First-principles data

Compound & System & Functional & Remark & Result \\
\hline
interstitial copper near the interface between amorphous Al2O3 and the underlying amorphous InGaZn4O7 & within amorphous Al2O3, 1.8 Å off interface 1, attached to 4 O in charge state q = +3, to 4 O in charge state q = +1 & DFT (r2SCAN) & one site in one model; one charge is only metastable; not converged with the cell's size; the same calculation in HSE06 missed its lab check & Fermi level above the amorphous InGaZn4O7 VBM at which charge states +2 and +1 have equal formation energy 1.43 eV \\
oxygen-vacancy–nitrogen complex near the interface of an amorphous HfO2 film on amorphous InGaZn4O7 & 0.9 angstroms inside the InGaZn4O7 (amorphous) from interface 2 & HISS & one site in one model; the defect moves or rebonds away from this site; includes a wider rearrangement of the stack; the same calculation in HSE06 missed its lab check & Fermi level above the amorphous InGaZn4O7 VBM at which charge states +5 and +4 have equal formation energy 1.53 eV \\